{"compound": "hydroxylated α-Al2O3 (0001) facet with bridge-bonded OH at a surface concentration of 15.3/nm²", "system": "surface O atom (bonded to 2 Al, and to Al of the adsorbate; accepting an H bond from O; level with the adsorbate-free surface's top heavy atom) beside the adsorbed product of the step O-AlMe2* + H2O → O-AlMe(OH)* + CH4 (earlier: AlMe3 monomer binds at O-H and loses Me as CH4), adsorption density 0.73 nm⁻²", "method": "r2SCAN ΔSCF on r2SCAN+rVV10 geometries", "remark": "its lab check passed, but had no case like this; the product may have lower forms", "E_B(O 1s) (adsorbate-free surface E_vac = 0, calibrated to one experimental line) [eV]": 533.88, "O 1s chemical shift referenced to the substrate's own O 1s line [eV]": -0.36, "initial-state contribution to the O 1s core-level shift relative to the substrate peak [eV]": -0.75, "final-state (screening) contribution to the O 1s binding energy shift from the substrate line [eV]": 0.39}
{"compound": "bare monoclinic-phase HfO2 (-111) substrate", "system": "O atom (bonded to C, and to Hf of the surface; O-C 1.17 Å, O-surface Hf 2.48 Å; one of 2 alike) of intact adsorbed Mo(CO)6, adsorption density 0.76 nm⁻²", "method": "r2SCAN ΔSCF on r2SCAN+rVV10 geometries", "remark": "its lab check passed, but had no case like this", "E_B(O 1s) (adsorbate-free surface E_vac = 0, calibrated to one experimental line) [eV]": 538.08, "O 1s chemical shift referenced to the substrate's own O 1s line [eV]": 2.60, "initial-state contribution to the O 1s core-level shift relative to the substrate peak [eV]": 2.14, "final-state (screening) contribution to the O 1s binding energy shift from the substrate line [eV]": 0.46}
{"compound": "dehydrated amorphous SiO2 surface exposing strained silicon atoms and bearing 1.4 free OH groups per square nanometer", "system": "surface O atom (bonded to Si, and to C of the adsorbate; 1.8 Å below the adsorbate-free surface's top heavy atom) beside reacted CoCp(CO)2 (inserted into a surface Si-O bond), adsorption density 0.69 nm⁻²", "method": "PBEsol ΔSCF on r2SCAN+rVV10 geometries", "remark": "its lab check passed, but had no case like this; one small patch, and a learned potential made the glass; the surface is metastable, as it has a lower form; other products may be lower", "E_B(O 1s) (adsorbate-free surface E_vac = 0, calibrated to one experimental line) [eV]": 538.27, "O 1s chemical shift referenced to the substrate's own O 1s line [eV]": 0.09}
{"compound": "clean Si(100)-p(2×2) surface with asymmetric dimers", "system": "O atom (bonded to H and C, and to Si of the surface) of intact adsorbed MeOH, adsorption density 0.85 nm⁻²", "method": "PBEsol ΔSCF on r2SCAN+rVV10 geometries", "E_B(O 1s) (adsorbate-free surface E_vac = 0, calibrated to one experimental line) [eV]": 539.92}